DFT results

We ran DFT (PBEsol) on NbPSe (Immm) and found that its longest P–X distance (X = first-shell neighbor) is 2.575 Å.

We ran TPSS on Ga3AlN3As (P3m1) and found that its density of states within about 0.2 eV of the Fermi energy is 0.157 states/eV per atom.

We ran DFT (LDA) on AgInSn2 (P-6m2) (-3% uniaxial strain along [11-20]) and found that its volume per atom is 24.6 Å³ per atom.

We ran PBE+D3(BJ) on Sb2Te3 (R-3m) (biaxially strained by +2% in the (0001) plane) and found that its min. optical phonon freq. at Γ (imag. as negative) is 51.81 cm⁻¹.

We ran DFT (PBE) on Tl2SnCl6 (Fm-3m) (+0.8% biaxial strain in the (110) plane) and found that its ρ_calc is 4.485 g/cm^3, its avg. NN distance r_NN is 2.725 Å, its smallest first-neighbour distance of thallium is 3.614 Å, its longest Tl–X distance (X = first-shell neighbor) is 3.680 Å and its out-of-plane strain ε_⊥ for the (110) orientation is -0.566 %.

We ran PET-OMat-S (machine-learned potential) on PtNi3SiGe3 (Pm) (-1.2% biaxial strain in the (001) plane) and found that its volume per atom is 14.0 Å³ per atom.

We ran rigid-ion Morse (force field) on SnSiO4 (R-3m) and found that its min. optical phonon freq. at Γ (imag. as negative) is 13.30 cm⁻¹.

When ScBi2FeO6 (R3) (biaxially strained by +2% in the (0001) plane) is calculated with PET-OMat-S (machine-learned potential) (remark: not the ground state), the volume per atom is 13.9 Å³ per atom.

We ran PBE+D3(BJ) on BiSbSe3 (Cm) and found that its volume per atom is 27.3 Å³ per atom.

When SnPtS4 (P2/m) is calculated with PBE+D3(BJ), the volume per atom is 20.1 Å³ per atom.

When CuH2 (P4_2/mnm) is calculated with DFT (PBEsol), the E_form is 0.21 eV per atom.

We ran PET-OMat-S (machine-learned potential) on In2GaAsSb2 (Imm2) (biaxially strained by +3.6% in the (010) plane) and found that its min. optical phonon freq. at Γ (imag. as negative) is 44.86 cm⁻¹.

When Ni3AgCuIn (P-6m2) (at 2.5 GPa) is calculated with vdW-DF, the density of states within about 0.2 eV of the Fermi energy is 0.723 states/eV per atom.

We ran DFT (LDA) on a two-dimensional (2D) nanosheet of GaSbSe2Te (biaxially strained in plane by +4.5%) and found that its E(ε) − E(0) is 30.49 meV atom⁻¹ and its mean in-plane stress (σ_xx + σ_yy)/2 (negative in compression) is 3.683 N/m.

Measurements on Ga0.75Al0.25As (alloy, F-43m) find a band gap of 1.81 eV (film, 300 K, direct, reflectivity). We ran GW (G0W0 from PBE) on Ga3AlAs4 (P3m1) and found that its calculated minimum direct energy gap is 1.407 eV.

When W2CuNiAl8 (P4/mmm) is calculated with EAM (force field) (remark: doubtful: it relaxed to a cell whose proportions differ from the given one's by over 8%), the min. optical phonon freq. at Γ (imag. as negative) is -100.5 cm⁻¹.